Relaxed structures from a DFT study of a free-standing (100) film of 6 cation layers cut from polar orthorhombic (Pca21) HfO2; polar axis c, 1×2 cell, bare, doped with 1 Ba for Hf and 1 O vacancy per 51 Å² cell

They can include metastable forms, forms that only their symmetry keeps from distorting, and reference structures, such as a clean host or a free molecule. Many lattices were held, and may come from another functional. Learned potentials proposed many of the starting structures, and made any amorphous part.

A film (1 Ba, 23 Hf and 47 O atoms), relaxed in r2SCAN+rVV10:
71
Lattice="5.0147 0 0 0 10.0762 0 0 0 29.4" pbc="T T F"
O 2.467 2.416 7.023
O 2.469 7.459 7.028
O 0.017 0.072 7.217
O 0.018 5.112 7.217
Hf 1.282 3.696 7.958
Hf 1.282 8.736 7.962
Hf 3.706 1.247 8.136
Hf 3.707 6.285 8.138
O 4.779 2.802 8.83
O 4.783 7.837 8.837
O 2.394 4.96 9.066
O 2.394 10 9.072
O 2.369 2.458 9.606
O 2.373 7.495 9.614
O 4.751 0.361 9.934
O 4.75 5.399 9.935
Hf 3.685 3.722 10.539
Hf 3.69 8.76 10.542
Hf 1.305 1.22 10.85
Hf 1.297 6.263 10.855
O 0.294 2.944 11.445
O 0.3 7.991 11.451
O 2.651 4.984 11.83
O 2.662 10.022 11.832
O 2.673 2.472 12.168
O 2.673 7.511 12.184
O 0.314 0.454 12.607
O 0.299 5.493 12.605
Hf 1.321 3.726 13.164
Hf 1.33 8.764 13.175
Hf 3.678 1.219 13.485
Hf 3.665 6.248 13.499
O 4.669 2.995 14.055
O 4.688 8.016 14.063
O 2.31 4.991 14.505
O 2.336 10.029 14.502
O 2.304 2.475 14.755
O 2.324 7.511 14.796
O 4.689 0.471 15.231
O 4.667 5.519 15.238
Hf 3.658 3.724 15.79
Hf 3.698 8.774 15.789
Hf 1.343 1.21 16.108
Hf 1.289 6.266 16.134
O 0.314 2.968 16.667
O 0.346 8.064 16.698
O 2.643 4.995 17.116
O 2.696 10.041 17.121
O 2.723 2.463 17.367
O 2.712 7.538 17.452
O 0.249 5.447 17.826
O 0.347 0.52 17.886
Hf 1.291 3.654 18.394
Hf 1.431 8.909 18.416
Hf 3.625 6.18 18.693
Hf 3.707 1.297 18.876
O 4.955 7.799 19.329
O 4.665 3.05 19.442
O 2.158 5.073 19.617
O 2.552 9.933 19.765
O 2.233 2.517 19.96
O 2.503 7.482 20.182
O 4.862 0.364 20.472
O 4.506 5.488 20.565
Hf 4.034 8.718 20.803
Hf 3.384 3.836 21.041
Hf 1.181 6.281 21.179
O 0.234 7.845 22.112
Ba 1.16 1.613 22.187
O 2.001 4.85 22.209
O 3.867 2.542 22.377

A film (1 Ba, 23 Hf and 47 O atoms), relaxed in r2SCAN+rVV10:
71
Lattice="5.0147 0 0 0 10.0762 0 0 0 29.2" pbc="T T F"
O 2.49 2.48 7.026
O 2.488 7.507 6.999
O 0.04 0.134 7.204
O 0.037 5.163 7.202
Hf 1.307 8.79 7.937
Hf 1.3 3.757 7.955
Hf 3.731 1.303 8.131
Hf 3.725 6.343 8.117
O 4.805 2.857 8.834
O 4.802 7.895 8.806
O 2.417 10.054 9.048
O 2.411 5.022 9.064
O 2.395 2.514 9.618
O 2.392 7.553 9.577
O 4.772 0.419 9.924
O 4.771 5.454 9.919
Hf 3.712 3.781 10.534
Hf 3.707 8.815 10.519
Hf 1.333 6.314 10.825
Hf 1.315 1.281 10.852
O 0.324 8.038 11.416
O 0.31 3.005 11.455
O 2.671 0.003 11.81
O 2.687 5.039 11.824
O 2.704 7.566 12.128
O 2.681 2.528 12.202
O 0.315 0.509 12.597
O 0.343 5.544 12.582
Hf 1.354 8.822 13.139
Hf 1.335 3.778 13.174
Hf 3.69 1.266 13.506
Hf 3.702 6.307 13.451
O 4.702 8.078 14.018
O 4.706 3.028 14.079
O 2.34 0.005 14.491
O 2.353 5.039 14.49
O 2.344 7.569 14.698
O 2.338 2.524 14.845
O 4.697 0.542 15.238
O 4.7 5.536 15.187
Hf 3.706 3.781 15.807
Hf 3.692 8.817 15.759
Hf 1.379 6.289 16.024
Hf 1.305 1.28 16.189
O 0.366 8.05 16.585
O 0.31 3.056 16.762
O 2.686 5.027 17.141
O 2.655 10.055 17.106
O 2.771 7.515 17.3
O 2.662 2.523 17.58
O 0.344 5.636 17.73
O 0.24 0.362 17.817
Hf 1.305 8.668 18.341
Hf 1.317 4.006 18.478
Hf 3.633 1.117 18.717
Hf 3.711 6.281 18.788
O 0.082 2.572 19.383
O 4.704 7.976 19.389
O 2.199 10.028 19.616
O 2.694 4.796 19.786
O 2.249 7.466 19.861
O 0.121 5.119 20.121
O 2.658 2.283 20.372
O 4.575 0.29 20.581
Hf 4.144 3.548 20.802
Hf 3.422 8.738 20.992
Hf 1.239 1.106 21.216
Ba 1.238 6.431 22.019
O 0.326 2.718 22.143
O 3.882 7.277 22.188
O 2.054 9.701 22.201

A film (1 Ba, 23 Hf and 47 O atoms), relaxed in r2SCAN+rVV10:
71
Lattice="5.0147 0 0 0 10.0762 0 0 0 29.3" pbc="T T F"
O 2.414 2.423 7.012
O 2.409 7.455 7.021
O 4.975 0.073 7.196
O 4.972 5.108 7.21
Hf 1.222 8.738 7.948
Hf 1.226 3.697 7.952
Hf 3.652 1.248 8.12
Hf 3.649 6.284 8.132
O 4.727 2.797 8.831
O 4.725 7.837 8.824
O 2.341 10.002 9.047
O 2.337 4.962 9.061
O 2.311 2.462 9.595
O 2.315 7.496 9.611
O 4.701 0.353 9.908
O 4.694 5.397 9.93
Hf 3.624 3.724 10.533
Hf 3.633 8.764 10.529
Hf 1.242 1.223 10.833
Hf 1.237 6.265 10.852
O 0.233 7.984 11.444
O 0.228 2.939 11.457
O 2.589 4.987 11.825
O 2.597 10.027 11.801
O 2.624 2.483 12.151
O 2.612 7.514 12.189
O 0.242 0.443 12.572
O 0.233 5.486 12.602
Hf 1.267 3.732 13.153
Hf 1.266 8.764 13.167
Hf 3.62 1.217 13.465
Hf 3.61 6.261 13.506
O 4.645 2.976 14.114
O 4.646 7.998 14.071
O 2.27 10.036 14.446
O 2.259 4.998 14.509
O 2.237 2.494 14.715
O 2.276 7.505 14.823
O 4.628 0.43 15.176
O 4.633 5.515 15.244
Hf 3.57 3.777 15.764
Hf 3.664 8.738 15.817
Hf 1.269 1.183 16.031
Hf 1.229 6.301 16.204
O 0.305 8.038 16.752
O 5.008 2.794 16.892
O 2.664 0.011 16.986
O 2.467 2.553 17.224
O 2.584 5.024 17.185
O 2.686 7.557 17.507
O 0.355 0.381 17.774
O 0.127 5.358 17.82
Hf 3.832 1.546 18.375
Hf 1.301 3.765 18.507
Hf 1.459 8.954 18.517
Hf 3.562 6.169 18.828
O 2.935 0.066 19.446
O 5.003 7.659 19.384
O 0.204 2.457 19.592
O 2.728 2.699 19.745
O 2.006 5.225 19.769
O 2.524 7.731 20.216
O 0.565 9.886 20.395
O 4.48 5.345 20.516
Hf 1.65 1.431 20.902
Hf 0.879 6.651 20.853
Hf 3.9 9.083 21.063
O 3.157 0.556 22.01
Ba 3.888 3.462 22.1
O 4.899 7.724 22.179
O 1.237 2.702 22.288

A film (1 Ba, 23 Hf and 47 O atoms), relaxed in r2SCAN+rVV10:
71
Lattice="5.0147 0 0 0 10.0762 0 0 0 29.5" pbc="T T F"
O 2.666 1.641 7.018
O 2.667 6.68 7.002
O 0.192 4.358 7.246
O 0.194 9.404 7.254
Hf 1.41 2.877 7.922
Hf 1.414 7.914 7.914
Hf 3.885 0.508 8.168
Hf 3.881 5.543 8.155
O 2.652 4.097 8.768
O 2.654 9.135 8.769
O 4.974 2.054 9.092
O 4.973 7.091 9.079
O 2.446 1.689 9.634
O 2.446 6.725 9.61
O 4.771 4.719 9.999
O 4.772 9.761 10.014
Hf 3.57 3.154 10.533
Hf 3.567 8.188 10.522
Hf 1.051 0.904 10.924
Hf 1.057 5.934 10.904
O 2.274 4.389 11.408
O 2.278 9.436 11.413
O 5.011 2.463 11.869
O 0.002 7.501 11.853
O 2.536 7.053 12.214
O 2.534 2.017 12.26
O 0.24 0.093 12.739
O 0.245 5.121 12.708
Hf 1.453 3.543 13.199
Hf 1.458 8.579 13.176
Hf 3.959 1.342 13.621
Hf 3.956 6.363 13.582
O 2.761 4.783 14.05
O 2.745 9.842 14.072
O 0.008 2.886 14.575
O 0.006 7.926 14.552
O 2.483 7.453 14.834
O 2.472 2.421 14.923
O 4.763 0.528 15.445
O 4.753 5.551 15.373
Hf 3.559 9.001 15.821
Hf 3.562 3.962 15.866
Hf 1.07 6.773 16.235
Hf 1.046 1.772 16.326
O 2.221 5.168 16.693
O 2.283 0.21 16.752
O 4.999 3.316 17.25
O 0.032 8.376 17.21
O 2.572 7.89 17.44
O 2.542 2.823 17.613
O 0.235 5.954 17.99
O 0.267 0.993 18.233
Hf 1.372 4.333 18.529
Hf 1.521 9.449 18.504
Hf 4.045 7.306 18.815
Hf 3.874 2.191 19.106
O 2.723 5.738 19.225
O 2.674 0.621 19.552
O 4.948 3.744 19.933
O 0.093 8.803 19.858
O 2.562 8.193 20.048
O 2.44 3.404 20.192
O 4.889 6.393 20.593
Hf 3.469 5.043 20.871
Hf 3.68 9.593 21.236
O 4.212 1.456 21.331
Hf 1.178 7.668 21.58
Ba 1.461 1.99 22.03
O 2.232 5.979 22.121
O 1.963 9.54 22.198
O 4.604 8.384 22.498

A film (1 Ba, 23 Hf and 47 O atoms), relaxed in r2SCAN+rVV10:
71
Lattice="5.0147 0 0 0 10.0762 0 0 0 29.6" pbc="T T F"
O 2.386 2.422 7.015
O 2.395 7.469 7.032
O 4.95 0.075 7.21
O 4.955 5.12 7.211
Hf 1.203 3.702 7.952
Hf 1.203 8.745 7.96
Hf 3.626 1.254 8.127
Hf 3.634 6.292 8.138
O 4.697 2.807 8.826
O 4.715 7.839 8.844
O 2.32 4.966 9.055
O 2.315 10.008 9.065
O 2.281 2.468 9.595
O 2.304 7.501 9.624
O 4.673 0.365 9.924
O 4.678 5.4 9.931
Hf 3.597 3.73 10.531
Hf 3.619 8.768 10.544
Hf 1.224 1.226 10.84
Hf 1.215 6.275 10.855
O 0.198 2.939 11.451
O 0.229 8.003 11.46
O 2.56 4.992 11.818
O 2.578 10.03 11.814
O 2.592 2.485 12.145
O 2.611 7.518 12.209
O 0.227 0.454 12.6
O 0.203 5.498 12.594
Hf 1.226 3.742 13.15
Hf 1.265 8.772 13.176
Hf 3.604 1.251 13.467
Hf 3.598 6.253 13.527
O 4.586 3.006 14.089
O 4.649 7.995 14.097
O 2.234 5.01 14.493
O 2.27 10.048 14.463
O 2.177 2.505 14.69
O 2.252 7.524 14.839
O 4.611 0.43 15.218
O 4.643 5.526 15.267
Hf 3.487 3.804 15.796
Hf 3.65 8.75 15.778
Hf 1.252 1.243 16.027
Hf 1.214 6.321 16.251
O 4.872 2.679 16.79
O 0.254 8.147 16.861
O 2.653 0.015 17.011
O 2.681 5.173 17.148
O 2.428 2.563 17.181
O 2.64 7.67 17.523
O 0.22 5.612 17.908
O 0.518 0.59 17.999
Hf 3.716 1.384 18.153
Hf 3.629 6.389 18.694
Hf 1.429 8.952 18.656
Ba 0.991 3.562 19.006
O 3.058 10.048 19.505
O 0.106 7.635 19.587
O 3.512 2.463 19.916
O 2.618 5.176 19.981
O 2.615 7.724 20.262
O 0.682 10.073 20.549
Hf 2.25 1.121 21.117
O 0.102 4.953 21.064
Hf 4.199 8.832 21.136
Hf 1.315 6.508 21.351
Hf 3.338 4.219 21.569
O 1.944 2.832 22.005
O 3.254 0.046 22.307
O 0.184 7.721 22.36
O 2.584 5.671 22.585

A film (1 Ba, 23 Hf and 47 O atoms), relaxed in r2SCAN+rVV10:
71
Lattice="5.0147 0 0 0 10.0762 0 0 0 29.5" pbc="T T F"
O 2.661 2.498 7.04
O 2.632 7.488 6.979
O 0.199 0.132 7.173
O 0.177 5.133 7.185
Hf 1.456 8.783 7.913
Hf 1.451 3.758 7.964
Hf 3.904 1.298 8.118
Hf 3.877 6.332 8.095
O 4.956 7.876 8.793
O 4.992 2.826 8.886
O 2.6 10.043 8.981
O 2.57 5.022 9.051
O 2.562 2.513 9.643
O 2.531 7.558 9.562
O 4.958 0.382 9.887
O 4.939 5.42 9.882
Hf 3.874 3.785 10.547
Hf 3.835 8.828 10.5
Hf 1.465 6.323 10.803
Hf 1.435 1.303 10.852
O 0.407 7.994 11.439
O 0.421 2.979 11.554
O 2.78 0.016 11.735
O 2.82 5.06 11.791
O 2.805 7.582 12.123
O 2.849 2.565 12.24
O 0.451 5.516 12.534
O 0.413 0.454 12.55
Hf 1.448 8.806 13.139
Hf 1.538 3.854 13.193
Hf 3.85 6.366 13.44
Hf 3.884 1.292 13.501
O 4.799 8.075 14.087
O 2.451 0.097 14.341
O 0.209 2.782 14.331
O 2.541 5.116 14.478
O 2.395 7.607 14.718
O 2.748 2.649 14.842
O 4.931 5.416 15.042
O 4.787 0.406 15.249
Hf 1.384 1.493 15.797
Hf 3.701 8.851 15.852
Hf 3.995 3.904 16.018
Hf 1.49 6.235 16.058
O 0.165 7.693 16.725
O 2.211 10.075 16.853
O 0.138 2.51 17.049
O 2.652 4.919 17.117
O 2.59 7.61 17.251
O 2.617 2.443 17.492
O 0.237 5.008 17.518
O 4.465 9.74 17.944
Hf 1.251 8.859 18.131
Hf 1.396 3.7 18.484
Hf 3.607 1.263 18.799
Ba 4.016 6.579 18.955
O 1.942 0.196 19.492
O 4.867 2.743 19.628
O 2.244 5.012 19.879
O 1.464 7.778 19.927
O 2.385 2.49 20.265
O 4.317 0.187 20.608
Hf 2.701 9.112 21.149
Hf 0.792 1.474 21.188
O 4.722 5.442 21.198
Hf 3.629 3.771 21.364
Hf 1.579 6.022 21.49
O 2.828 7.452 22.14
O 1.744 0.181 22.316
O 4.76 2.562 22.383
O 2.265 4.529 22.521

A film (1 Ba, 23 Hf and 47 O atoms), relaxed in r2SCAN+rVV10:
71
Lattice="5.0147 0 0 0 10.0762 0 0 0 29.7" pbc="T T F"
O 2.548 2.436 7.003
O 2.538 7.452 7.009
O 0.095 0.086 7.193
O 0.091 5.12 7.223
Hf 1.355 8.741 7.935
Hf 1.361 3.703 7.952
Hf 3.782 1.257 8.115
Hf 3.775 6.294 8.134
O 4.855 2.81 8.824
O 4.846 7.855 8.806
O 2.468 10.006 9.037
O 2.461 4.97 9.079
O 2.441 2.466 9.582
O 2.44 7.502 9.596
O 4.817 0.373 9.913
O 4.815 5.422 9.951
Hf 3.754 3.73 10.53
Hf 3.764 8.766 10.518
Hf 1.37 1.235 10.827
Hf 1.388 6.264 10.854
O 0.371 2.968 11.438
O 0.388 8.005 11.412
O 2.721 10.027 11.793
O 2.741 4.986 11.855
O 2.739 2.481 12.131
O 2.765 7.506 12.169
O 0.377 0.469 12.582
O 0.402 5.53 12.632
Hf 1.4 8.769 13.133
Hf 1.396 3.736 13.165
Hf 3.744 1.245 13.453
Hf 3.754 6.251 13.517
O 4.709 3.042 14.023
O 4.738 8.045 14.014
O 2.396 10.044 14.446
O 2.398 4.996 14.561
O 2.344 2.483 14.697
O 2.369 7.519 14.759
O 4.722 0.518 15.221
O 4.77 5.566 15.315
Hf 3.739 8.814 15.714
Hf 3.723 3.697 15.819
Hf 1.394 1.269 16.078
Hf 1.453 6.254 16.135
O 0.367 2.974 16.629
O 0.409 8.142 16.63
O 2.675 9.998 17.066
O 2.848 2.363 17.246
O 2.924 5.054 17.251
O 2.818 7.596 17.354
O 0.406 0.507 17.949
O 0.611 5.969 18.034
Hf 1.376 8.74 18.366
Hf 3.691 1.131 18.624
Hf 3.801 6.362 18.62
Ba 1.25 3.636 18.879
O 4.818 7.977 19.539
O 2.451 9.98 19.609
O 3.9 2.856 19.67
O 2.329 7.426 20.03
O 4.386 5.33 20.398
O 4.705 0.381 20.719
Hf 0.781 6.587 21.11
Hf 3.447 8.926 21.143
O 1.889 2.458 21.211
Hf 3.446 3.683 21.451
O 1.981 5.136 21.731
Hf 0.826 1.165 22.076
O 4.699 7.752 22.221
O 2.182 9.774 22.416
O 4.507 2.589 22.697

A film (1 Ba, 23 Hf and 47 O atoms), relaxed in r2SCAN+rVV10:
71
Lattice="5.0147 0 0 0 10.0762 0 0 0 29.4" pbc="T T F"
O 2.646 2.493 6.977
O 2.49 7.418 7.084
O 0.076 0.07 7.32
O 0.021 5.092 7.311
Hf 1.409 3.737 7.936
Hf 1.326 8.705 8.036
Hf 3.782 1.304 8.152
Hf 3.748 6.312 8.238
O 0.094 2.648 8.923
O 4.747 7.926 8.932
O 2.396 0.022 9.026
O 2.407 5.021 9.121
O 2.596 2.567 9.491
O 2.321 7.563 9.661
O 4.775 5.458 10.03
O 4.617 0.46 10.296
Hf 1.363 1.458 10.631
Hf 3.611 8.792 10.649
Hf 3.691 3.816 10.675
Hf 1.281 6.355 10.99
O 0.213 2.922 11.566
O 0.249 8.058 11.562
O 2.133 9.981 11.757
O 2.71 5.078 11.941
O 2.53 2.577 12.003
O 2.747 7.544 12.249
O 0.404 5.648 12.73
Ba 4.02 1.106 13.284
Hf 1.404 3.804 13.311
Hf 1.428 8.64 13.37
Hf 3.737 6.276 13.666
O 4.662 3.429 14.125
O 4.633 8.216 14.114
O 2.317 5.079 14.634
O 2.07 10.028 14.633
O 2.245 2.569 14.867
O 2.35 7.523 14.888
O 4.645 5.718 15.421
O 4.627 0.527 15.577
Hf 3.664 3.765 15.893
Hf 3.693 8.848 15.976
Hf 1.347 1.248 16.248
Hf 1.344 6.296 16.311
O 0.31 3.055 16.797
O 0.33 8.086 16.82
O 2.7 5.022 17.248
O 2.671 10.055 17.281
O 2.669 2.495 17.57
O 2.663 7.542 17.597
O 0.328 5.529 18
O 0.351 0.514 18.059
Hf 1.314 3.768 18.559
Hf 1.317 8.84 18.606
Hf 3.703 1.255 18.891
Hf 3.697 6.28 18.898
O 4.74 2.954 19.481
O 4.747 7.973 19.488
O 2.365 5.019 19.813
O 2.405 10.055 19.844
O 2.391 2.487 20.347
O 2.399 7.525 20.362
O 4.799 0.328 20.624
O 4.769 5.381 20.606
Hf 3.708 3.812 21.285
Hf 3.716 8.852 21.303
Hf 1.299 1.224 21.485
Hf 1.288 6.258 21.47
O 0.026 2.646 22.205
O 0.033 7.676 22.216
O 2.468 4.975 22.403
O 2.482 10.021 22.423

A film (1 Ba, 23 Hf and 47 O atoms), relaxed in r2SCAN+rVV10:
71
Lattice="5.0147 0 0 0 10.0762 0 0 0 29.4" pbc="T T F"
O 2.513 2.291 6.988
O 2.569 7.388 7.012
O 0.104 5.045 7.186
O 0.073 10.052 7.238
Hf 1.325 3.585 7.911
Hf 1.347 8.632 7.949
Hf 3.749 1.16 8.131
Hf 3.795 6.209 8.118
O 4.8 2.734 8.838
O 2.527 4.822 8.918
O 4.874 7.747 8.908
O 2.474 9.875 9.018
O 2.343 2.369 9.571
O 2.443 7.375 9.614
O 4.846 5.309 9.932
O 4.777 0.307 9.978
Hf 3.646 3.714 10.478
Hf 3.703 8.709 10.544
Hf 1.268 1.233 10.878
Hf 1.261 6.317 10.907
O 0.364 8.066 11.526
O 0.097 2.798 11.572
O 2.616 5.006 11.749
O 2.69 10.072 11.747
O 2.562 2.556 12.045
O 2.754 7.548 12.197
O 0.274 5.504 12.632
O 0.478 0.512 12.899
Hf 1.36 3.792 13.219
Hf 1.472 8.797 13.241
Hf 3.7 1.453 13.271
Hf 3.743 6.349 13.598
O 4.83 2.946 14.187
O 4.81 8.067 14.154
O 2.938 9.992 14.394
O 2.313 5.082 14.525
O 2.494 2.582 14.58
O 2.315 7.552 14.833
O 4.636 5.648 15.328
Ba 1.035 1.104 15.904
Hf 3.628 3.811 15.899
Hf 3.636 8.648 15.976
Hf 1.305 6.292 16.244
O 0.343 3.405 16.745
O 0.432 8.228 16.721
O 3.045 0.002 17.187
O 2.713 5.103 17.186
O 2.779 2.592 17.518
O 2.698 7.547 17.524
O 0.385 5.703 17.995
O 0.437 0.514 18.199
Hf 1.355 3.789 18.492
Hf 1.341 8.852 18.615
Hf 3.724 1.266 18.852
Hf 3.717 6.311 18.904
O 4.802 2.977 19.445
O 4.764 8.02 19.465
O 2.387 5.028 19.772
O 2.461 10.04 19.82
O 2.447 2.483 20.307
O 2.425 7.533 20.326
O 4.787 5.41 20.568
O 4.805 0.364 20.685
Hf 3.75 3.818 21.238
Hf 3.733 8.881 21.303
Hf 1.315 6.262 21.441
Hf 1.328 1.26 21.467
O 0.083 2.703 22.186
O 0.062 7.678 22.185
O 2.507 4.982 22.359
O 2.484 10.037 22.412

A film (1 Ba, 23 Hf and 47 O atoms), relaxed in r2SCAN+rVV10:
71
Lattice="5.0147 0 0 0 10.0762 0 0 0 29.4" pbc="T T F"
O 4.989 0.179 6.977
O 2.737 2.849 6.983
O 2.298 7.567 7.017
O 4.895 5.285 7.079
Hf 1.325 4.042 7.728
Hf 1.178 8.954 7.902
Hf 3.829 1.473 7.989
Hf 3.623 6.461 8.088
O 0.396 2.587 8.566
O 4.661 8.027 8.742
O 2.417 0.185 8.858
O 2.336 5.124 9.071
O 2.266 7.739 9.616
O 4.863 0.372 9.656
O 2.975 2.542 9.756
O 4.729 5.625 9.771
Hf 1.268 1.576 10.395
Hf 3.607 9.028 10.397
Hf 3.723 4.125 10.741
Hf 1.168 6.5 10.853
O 0.577 3.313 10.998
O 0.186 8.307 11.374
O 2.656 0.355 11.672
O 2.534 5.392 11.857
O 0.343 0.896 12.35
O 2.551 7.89 12.301
O 5.01 5.8 12.399
O 3.433 3.046 12.539
Hf 1.153 9.168 13.003
Hf 3.624 1.287 13.314
Ba 1.025 3.711 13.423
Hf 3.53 6.493 13.506
O 4.758 8.175 14.026
O 2.358 0.063 14.425
O 2.455 5.198 14.753
O 4.89 0.608 14.91
O 2.855 2.46 15.083
O 4.838 5.508 15.097
O 2.494 7.649 15.139
Hf 3.851 9.052 15.717
Hf 3.709 4.098 16.038
Hf 1.461 1.259 16.104
Hf 1.338 6.351 16.19
O 0.348 2.96 16.451
O 0.092 7.908 16.75
O 2.559 9.897 17.12
O 2.407 4.926 17.299
O 0.074 0.326 17.597
O 4.899 5.177 17.717
O 2.428 2.299 17.754
O 2.262 7.29 17.931
Hf 1.063 3.659 18.462
Hf 0.997 8.764 18.493
Hf 3.544 0.96 18.815
Hf 3.476 6.032 18.952
O 4.704 2.563 19.373
O 4.722 7.575 19.459
O 2.373 9.623 19.741
O 2.265 4.599 19.823
O 4.875 9.969 20.309
O 2.48 1.998 20.467
O 4.767 4.967 20.496
O 2.529 7.009 20.661
Hf 3.716 3.393 21.256
Hf 3.779 8.45 21.262
Hf 1.302 0.766 21.423
Hf 1.268 5.786 21.531
O 0.033 2.184 22.127
O 0.08 7.299 22.213
O 2.481 4.489 22.423
O 2.562 9.641 22.36
